Simulation summary

BaLa$_{3}$Se$_{4}$ (barium lanthanum selenide) [Cmmm] | r2SCAN+rVV10 | Fermi-level density of states 0.48 per eV per atom